DFT (r2SCAN) gives hexagonal AlKO4Ti in No. 173 a formation energy of -3.05 eV per atom.
r²SCAN+rVV10 gives orthorhombic BaS4Ta2 in No. 17 a volume of 22.0 Å3/atom.
DFT (r2SCAN) gives trigonal BaBeO8Si3 in No. 143 a volume of 13.7 Å3/atom.
DFT (r2SCAN) predicts that tetragonal Pd2Te2Ti in No. 122 has a high-frequency dielectric constant of 18.71.
r²SCAN with independent particles and HSE06's gap predicts that hexagonal LiNa2Sb in No. 194 (gap: HSE06, wavelength: 760, thickness: 500) has an electronic contribution to the relative permittivity at the independent-particle level of 7.15.
DFT (r2SCAN) gives rhombohedral AlBiO3 a shear modulus of 72 GPa and a Young's modulus of elasticity of 183 GPa.
BEEF-vdW gives cubic BaNa2Pb in No. 216 a density ρ of 4.46 g/cm³ and a DOS at EF of 0.15 per eV per atom.
DFT (r2SCAN) gives rhombohedral PbS4Sb2 in No. 166 an ε(0) of 265.2.
r²SCAN+rVV10 gives hexagonal Bi3Cs2Pd3 in No. 187 (no spin) a volume of 33.7 Å3/atom.
r²SCAN+rVV10 with independent particles and HSE06's gap, at long wavelengths gives rhombohedral As2P2Si2W in No. 160 a static birefringence Δn (IPA) of 0.737 and a n(0) (IPA) of 3.81.
G0W0 from HSE06 gives cubic Ac2Ge3O9 in No. 197 (start: HSE06) a min. Eg^dir (G0W0, HSE06 start) of 4.25 eV and an Eg^dir − Eg (HSE06+G0W0) of 0.02 eV.
anisotropic Eliashberg theory in PBEsol gives RhH2 in Fm-3m a superconducting transition temperature from anisotropic Eliashberg theory of 0.0 K.
DFT (r2SCAN) predicts that SrYS2 in Fd-3m has a volume of 23.8 Å3/atom.
Boltzmann equation in r²SCAN+U predicts that MnF4 in I41/a (temperature: 300) has a κ_lat anisotropy ratio (max/min) at 300 K from BTE calculations using r2SCAN with a Hubbard U correction of 3.41, an average phonon linewidth-to-frequency ratio at 300 K from the Boltzmann transport equation with r2SCAN+U of 2.1 % and a coherence fraction κC/κL at 300 K (r2SCAN+U, BTE) of 16 %.
hybrid DFT (HSE06) gives orthorhombic Ca2NaO4Sc in No. 65 a calculated band-gap energy of 5.46 eV.
vdW-DF-cx gives orthorhombic Bi2TeTh in No. 63 a calculated band-gap energy of 0.00 eV.
DFT-PBE predicts that hexagonal CuRe2 in No. 194 has a density ρ of 16.83 g/cm³, an energy relative to competing phases of 174 meV atom⁻¹, an atomisation energy per atom of 6.23 eV per atom and a DOS at EF of 0.62 per eV per atom.
DFT (r2SCAN) gives cubic CdOSc3 in No. 221 a volume of 17.3 Å3/atom.
DFT (r2SCAN) predicts that monoclinic AgC3N3Pt in No. 9 has a formation energy of 0.29 eV per atom.
r²SCAN+rVV10, averaged at 300 K predicts that TlBiS2 in P63/mmc has a direction-averaged hole mass of 0.26 m_e.
DFT (r2SCAN) gives monoclinic Ca2O6SnTi in No. 14 a density ρ of 4.84 g/cm³, an energy relative to competing phases of 9 meV atom⁻¹ and an atomisation energy per atom of 5.88 eV per atom.
DFT (r2SCAN) gives tetragonal CoGeLaSi2 in No. 107 a r2SCAN resistivity of a square wire of width 8 nm at 300 K of 53.2 μΩ-cm.
DFT (r2SCAN) predicts that trigonal Ba15Be4O12Te7 in No. 164 has a magnetic moment per atom of 0.00 μB per atom.
r²SCAN+rVV10 predicts that tetragonal CaCs2H4 in No. 139 has a pressure coefficient of the mean refractive index of 26.52 10⁻³ per GPa, a stress-optical constant C_max of 6.5 per TPa, a maximum acousto-optical figure of merit n⁶p²/(ρv³) for longitudinal sound waves of 15.06 10⁻¹⁵ s³/kg and a largest Brillouin scattering figure of merit n⁷p²/ρv of 221.5 10⁻⁹ m² s/kg.
r²SCAN+rVV10 gives trigonal In4Sn in No. 164 a ⟨σ_abs⟩/V over the 700–1350 nm band for a small sphere in H₂O of 0.9 μm² per μm³ and a ⟨σ_abs⟩/V over the 400–700 nm band for a small sphere in H₂O of 3.1 μm² per μm³.
PBEsol against the same mixture gives cubic Ag2InLa in No. 225 (compare: mixture) an E(compound) − E(competing-phase mixture) in PBEsol of 6 meV atom⁻¹.
DFT (r2SCAN) predicts that trigonal GaGeP in No. 156 has a density ρ of 4.53 g/cm³ and an atomisation energy per atom of 3.68 eV per atom.
r²SCAN+rVV10 predicts that ScPtGa in Pnma has a magnetic moment per atom of 0.00 μB per atom.
hybrid DFT (HSE06) gives rhombohedral ordered Sr0.5Ca0.5SnO3 in No. 146 a calculated band-gap energy of 4.64 eV.
DFT-PBEsol predicts that trigonal La3MgO18Ta5 in No. 150 has a largest e33 over all crystal orientations of 0.19 C/m2, a piezoelectric d coefficient for hydrostatic loading of 0.0 pC/N, a maximum electromechanical coupling coefficient k_t² of 0.1 %, a maximum thickness-shear mode (TSM) coupling k² of 0.6 %, a largest thin-film transverse piezoelectric coefficient e31,f of 0.57 C/m2 and a maximum energy harvesting figure of merit e31,f²/ε of 1.5 GPa.
DFT (r2SCAN) predicts that orthorhombic CdHg4Mg6 in No. 72 has a formation energy of -0.17 eV per atom.
hybrid DFT (HSE06) gives BS in I4/m a calculated band-gap energy of 2.91 eV. Experimentally, BS (rhombohedral (r-BS), R-3m) has an optical gap of 3.1 eV (powder, absorption onset at 400 nm, p-type, UV-vis absorption).